Calculated properties

r²SCAN on HSE06 geometries gives Al on Si's site next to a vacancy of O in HfSiO4 (I41/amd) (charge 0, spin 1/2, about Cs symmetry, nucleus: O with 1 Si at 1.65 Å and 2 Hf at 2.15 to 2.24 Å, 3.85 Å from the atom with the most spin) (remark: in a test radical the isotropic part was over 25% off the all-electron value) a ¹⁷O isotropic hyperfine coupling constant of -16.6 MHz and a ¹⁷O anisotropic HFCC A_aniso (A∥ = A_iso + 2A_aniso) of -2.43 MHz.